{"compound": "ScTa3Nb5", "space_group": "Imm2", "method": "r2SCAN meta-GGA", "V/N [Å³/atom]": 19}
{"compound": "BaCuSi2P3", "space_group": "P21/m", "method": "r2SCAN meta-GGA", "length of lattice vector a [Å]": 4.556, "lattice parameter b [Å]": 10.20, "unit cell dimension c [Å]": 6.965}
{"compound": "Sc3Ag3Te4Se2", "space_group": "C2/m", "method": "r2SCAN meta-GGA", "remark": "doubtful", "me* [m₀]": 0.60}
{"compound": "LaPtRhGe2", "system": "(100) thin film, ≈8-Å-thick layer, indices in the ordered crystal's lattice basis", "method": "N12", "density of states N(E) averaged over approximately EF ± 0.2 eV [states/eV per atom]": 0.669}
{"compound": "NbMoCo4", "space_group": "P-6m2", "system": "Zn_Co (site 2 of 3), on 1 of 24 sublattice sites", "method": "r2SCAN meta-GGA", "length of lattice vector a [Å]": 4.760, "unit cell dimension c [Å]": 7.752, "average bond length at the dopant site (6 nearest neighbors) [Å]": 2.418, "ΔV_atom/V_atom [%]": 5.300}
{"compound": "BaRh2F12", "space_group": "P-1", "system": "sheet, 2 layers", "method": "HSE06+D3(BJ)", "EA [eV]": 8.4}
{"compound": "Hf2CuGe2", "space_group": "C2/m", "system": "(010) surface plane, 7.6 Å thick film", "method": "SG4", "vacuum work function [eV]": 4.2}
{"compound": "Y6GaSn2", "space_group": "P-62m", "system": "(10-10) surface plane, 7.1 Å thick film", "method": "BEEF-vdW", "density of states N(E) averaged over approximately EF ± 0.2 eV [states/eV per atom]": 1.571}
{"compound": "AuInBi", "space_group": "P3m1", "method": "DFT (PBEsol)", "Voigt–Reuss–Hill shear modulus [GPa]": 13.57, "isotropic Young's modulus in the Voigt–Reuss–Hill (VRH) scheme [GPa]": 38.31, "C11 [GPa]": 90.88, "C12 [GPa]": 63.45, "C13 [GPa]": 65.20, "C33 [GPa]": 85.16}
{"compound": "AgSn2Se3", "space_group": "Immm", "method": "DFT (PBEsol)", "frequency of the lowest Γ-point optical mode (negative values denote imaginary frequencies) [1/cm]": 49.48}
{"compound": "Zr2Br5Cl", "space_group": "Amm2", "method": "r2SCAN+D3(BJ)", "length of lattice vector a [Å]": 6.226, "lattice parameter b [Å]": 11.74, "unit cell dimension c [Å]": 6.664}
{"compound": "EuVO4", "space_group": "I41/a", "method": "r2SCAN meta-GGA", "magnetic moment [μB/atom]": 1.0}
{"compound": "Na3B20", "space_group": "P2/m", "system": "F substituting for B (site 2 of 6), 1 in 40", "method": "DFT (PBEsol)", "density of states N(E) averaged over approximately EF ± 0.4 eV [states/eV per atom]": 0.088}
{"compound": "HfZrZn4", "space_group": "Immm", "system": "(100) surface plane, 6.4 Å thick film", "method": "DFT (PBEsol)", "density of states N(E) averaged over approximately EF ± 0.2 eV [states/eV per atom]": 1.102}
{"compound": "Rb5Cl4I", "space_group": "C2/m", "method": "DFT (PBEsol)", "theoretical bandgap [eV]": 3.9}
{"compound": "Pd2CuIn", "space_group": "P3m1", "system": "(11-20) surface plane, 8.7 Å thick film", "method": "HSE06 hybrid DFT", "density of states N(E) averaged over approximately EF ± 0.2 eV [states/eV per atom]": 0.321}
{"compound": "MgAgInS3", "space_group": "Cm", "method": "DFT (PBEsol)", "V/N [Å³/atom]": 23}
{"compound": "Ba2Mg3Al", "space_group": "R-3m", "system": "Mg_Ba^{0}, 24-atom supercell", "method": "r2SCAN meta-GGA", "density of states N(E) averaged over approximately EF ± 0.4 eV [states/eV per atom]": 0.703}
{"compound": "SrAu8Ag3", "space_group": "Cm", "method": "AM05", "density of states N(E) averaged over approximately EF ± 0.4 eV [states/eV per atom]": 0.242}
{"compound": "Au2Ga5", "space_group": "C2/c", "method": "HSE06 hybrid DFT", "density of states N(E) averaged over approximately EF ± 0.4 eV [states/eV per atom]": 0.219}
{"compound": "Hf3TiS4Se4", "space_group": "Cm", "system": "freestanding sheet, layer number N = 1", "method": "rev-vdW-DF2", "EA [eV]": 5.5}
{"compound": "Ba3Sr2CaO6", "space_group": "C2", "method": "HSE06 hybrid DFT", "crystal density [g/cc]": 5.378, "mean nearest-neighbour distance [Å]": 2.535, "length of lattice vector a [Å]": 6.516, "lattice parameter b [Å]": 11.24, "unit cell dimension c [Å]": 6.452, "interaxial angle β in the conventional cell [degrees]": 109.1}
{"compound": "SrNiCuSi", "space_group": "R3m", "system": "(11-20) surface, 10.1 Å film", "method": "DFT (PBEsol)", "vacuum work function [eV]": 3.5}
{"compound": "In4Ga3P6As", "space_group": "Imm2", "system": "V_In^{0} (site 2 of 4), 28-atom supercell", "method": "HSE06 hybrid DFT", "remark": "doubtful: the run may have ended in a false, metastable or unconverged electronic or spin state", "theoretical largest Eg near the Fermi energy [eV]": 1.167, "net spin magnetic moment per cell [μB]": 0.250, "largest single-site spin moment (m_max) [μB]": 0.044}